DFT results

Within PBEsol+D3, ClCsF$_6$ [R$\bar{3}$m] (remark: doubtful: it includes the strain energy of another functional's geometry) is found to have a formation energy per atom of -1.50 eV/atom.

Within r²SCAN, BrCl$_2$Pt [C2/c] is found to have a mass per unit volume of 5.708 g/cm³, an average distance from each atom to its closest neighbor of 2.353 Å, a cell parameter a of 6.284 Å, a unit-cell parameter b of 10.84 Å, a lattice constant c of 12.07 Å and a conventional unit cell angle β of 101.9 °.

Within PBEsol, the (010) surface of Zr4BTe4 [C2/m] (7.5 Å film) is found to have an E$_{surf}$ of 1.23 J m⁻².

Within r²SCAN, Pb$_{\mathrm{Sb}}$ in CoMg$_2$RhSb$_2$ [C2/c] (1/8 substitution) is found to have a DOS within ~0.4 eV of E$_F$ of 0.467 states/eV per atom, a spin polarization ratio near the Fermi energy of 1.18 %, a net magnetic moment of the simulation cell (spin only) of 4.564 Bohr magnetons and a largest single-site spin moment (m$_{max}$) of 1.249 Bohr magnetons.

Ge$_{\mathrm{Mn}}$ in L10 manganese aluminum (1/16 substitution) was studied in r²SCAN, where its DOS within ~0.4 eV of E$_F$ equals 0.514 states/eV per atom, its spin polarization ratio near the Fermi energy equals -29.70 %, its net magnetic moment of the simulation cell (spin only) equals 41.09 Bohr magnetons and its largest single-site spin moment (m$_{max}$) equals 3.123 Bohr magnetons.

Within PET-OMAD-S (machine-learned potential), AsSc$_3$Te$_2$ [C2/c] is found to have a formation energy per atom of -1.32 eV/atom.

The (001) face of LaPdSn$_2$ [Cmcm] (thickness t = 6.9 Å) was studied in PET-OMAD-S (machine-learned potential), where its E$_{surf}$ equals 0.76 J m⁻².

Within PET-OMat-S (machine-learned potential), CaLaRh$_2$Sn$_4$ [P$\bar{1}$] is found to have a polycrystalline transverse sound velocity of 1.877 km/s and a Θ$_D$ (elastic) of 218.7 K.

AuIr$_2$Si$_2$ [I4/mmm] was studied in HISS+SOC, where its DOS within ~0.2 eV of E$_F$ equals 0.127 states/eV per atom.

Within HSE06, Ti$_{\mathrm{Ca}}$ in Ca$_2$IrPt$_3$Si$_4$ [C222] (1/6 substitution) is found to have a DOS within ~0.4 eV of E$_F$ of 0.276 states/eV per atom.

Te substituting for Sn in antiperovskite Ba3SnO [Pm-3m] (1 in 7) was studied in MS0 (remark: doubtful: it includes the strain energy of another functional's geometry), where its energy of substitution equals -1.03 eV.

Within PBE0, Ga$_{\mathrm{In}}$ in HgInPSe [R3m] (doped with 14.3% gallium) (remark: doubtful: differences from other cells or methods may come from unequal k-meshes, smearings or other settings) is found to have a computed widest gap in the density of states around E$_F$ of 1.246 eV and a computed HOMO-LUMO energy gap ΔE$_{HL}$ of 1.246 eV.

Within r²SCAN, Pd$_2$TiZr [P4/mmm] is found to have a volume per atom of 17.0 Å³/atom.

A film, in (100) orientation, of Ga$_2$Rh$_2$Y (~8 Å thick, indexed on the ordered crystal's axes, outermost Ga replaced by Ge) was studied in OFR2, where its WF equals 4.10 eV.

Within HSE06, Ge$_5$MoN$_8$ [Pm] (pair arrangement: intermediate) (remark: doubtful: the moment doesn't fit the electron count, so bands are partly filled on this k-mesh) is found to have a computed widest gap in the density of states around E$_F$ of 0.746 eV, a computed HOMO-LUMO energy gap ΔE$_{HL}$ of 0.000 eV, a net magnetic moment of the simulation cell (spin only) of 2.5 Bohr magnetons and a largest single-site spin moment (m$_{max}$) of 2.229 Bohr magnetons.

Within HSE06, the (100) face of AlBInP$_3$ [Pmn2$_1$] (thickness t = 11.1 Å) is found to have an E$_{vac}$ − E$_{VBM}$ of 5.71 eV.

O$_{\mathrm{i}}$[0] in ruthenium triiodide [P6$_3$/mcm] (supercell of 24 atoms) was studied in GAM (remark: doubtful: the cells may differ in a second way, such as a distortion that only some of them made, so their differences needn't come from the stated change), where its DOS within ~0.4 eV of E$_F$ equals 0.676 states/eV per atom.

V$_{\mathrm{P}}$[0] in a sheet of AsP (supercell of 32 atoms) was studied in HSE06 (remark: doubtful: a missing or small moment may come from starting with too little spin, or none), where its computed widest gap in the density of states around E$_F$ equals 1.006 eV and its computed HOMO-LUMO energy gap ΔE$_{HL}$ equals 0.000 eV.

Within PET-OMAD-S+D3(BJ) (machine-learned potential), Al$_3$GaIn$_2$Se$_6$ [Cm] is found to have a volume per atom of 24.4 Å³/atom.

Within MACE-MPA-0 (machine-learned potential), a neutral Pd vacancy (next to 2 Au, 8 Pd and 2 Zn) in Pd6AuZn [P4/mmm] (32-atom cell, from the pure elements) is found to have a ΔE$_f$ of 1.10 eV.

nickel monotelluride [R3m] was studied in r²SCAN, where its DOS within ~0.2 eV of E$_F$ equals 0.539 states/eV per atom.

CuInPd$_2$Sc$_4$ [R$\bar{3}$m] was studied in TM, where its DOS within ~0.4 eV of E$_F$ equals 0.752 states/eV per atom.

Within r²SCAN, Cd$_{\mathrm{In}}$ (11-fold site) in In$_3$Y$_2$ [Fdd2] (1/18 substitution) is found to have an energy of substitution of 0.37 eV.

A neutral Se vacancy (site 2 of 2) in Pb6S2Se3Te [P-1] (36-atom cell, from the pure elements) was studied in BEEF-vdW (remark: doubtful: it includes the strain energy of another functional's geometry), where its ΔE$_f$ equals 2.14 eV.

The (001) face of La$_2$Sb [Pnma] (thickness t = 15.7 Å) was studied in PBEsol, where its DOS within ~0.2 eV of E$_F$ equals 1.209 states/eV per atom.

Within PBEsol, a film, in (101) orientation, of Al$_2$Rh$_3$W (~11 Å slab cut parallel to {301} of the tetragonal parent structure, with Ga occupying the outermost Al sites) is found to have a DOS within ~0.2 eV of E$_F$ of 0.496 states/eV per atom.

The (101) face of Ga$_2$PdSc$_3$ [P4/mmm] (thickness t = 12.6 Å) was studied in MS0 (remark: doubtful: it includes the strain energy of another functional's geometry), where its E$_{surf}$ equals 1.62 J m⁻².

Within TM, Sc$_{\mathrm{Zr}}$ (site 2 of 2) in MoN$_2$Zr [R$\bar{3}$] (1/12 substitution) (remark: doubtful: it includes the strain energy of another functional's geometry) is found to have an energy of substitution of -0.02 eV.

Within rVV10, a sheet of CoC4N2H8O4 [C2/m] (1 layer) is found to have an energy of cleavage of 0.53 J m⁻².

Ga$_{\mathrm{Sn}}$ in HfO$_4$Sn [P$\bar{4}$2$_1$m] (1/4 substitution) was studied in r²SCAN, where its computed widest gap in the density of states around E$_F$ equals 3.445 eV and its computed HOMO-LUMO energy gap ΔE$_{HL}$ equals 0.000 eV.

Within PET-OMat-S (machine-learned potential), Ag4Al3GaTe8 [Cm] is found to have a bulk modulus B of 38 GPa.

TiCo8 [I4/mmm] was studied in MEAM (force field), where its Hill-averaged shear modulus G$_H$ equals 55.51 GPa, its Young's modulus (Voigt–Reuss–Hill average) equals 152.0 GPa, its elastic constant C$_{11}$ equals 318.6 GPa, its elastic constant C$_{12}$ equals 101.6 GPa, its elastic constant C$_{13}$ equals 160.9 GPa and its elastic constant C$_{33}$ equals 261.6 GPa.